| Crystal | Symmetry | System | Theory | Result |
|---|---|---|---|---|
| GaAl2BN4 | P3m1 | - | DFT (PBEsol) | formation enthalpy -0.95 eV per atom |
| Ti3MoAl2 | P-3m1 | - | LDA (VWN) | DOS within ~0.2 eV of E_F 0.471 states/eV per atom |
| Zn3Se2Te | P3m1 | - | DFT (PBEsol) | C13 33.69 GPa; C33 114.9 GPa; C44 21.57 GPa; Poisson's ratio (Hill) 0.306; polycrystalline longitudinal elastic wave velocity v_l 4.116 km/s; polycrystalline transverse sound velocity 2.178 km/s |
| SnPbS4 | P3m1 | 1:1 superlattice | PET-OMAD-S+D3(BJ) (machine-learned potential) | average κ_L at 300 K 4.971 W m⁻¹ K⁻¹; κ_lat ⊥ c at 300 K 6.979 W m⁻¹ K⁻¹; lattice thermal conductivity in the c direction at 300 K 0.955 W m⁻¹ K⁻¹; average κ_L at 300 K (isotopically pure) 5.047 W m⁻¹ K⁻¹ |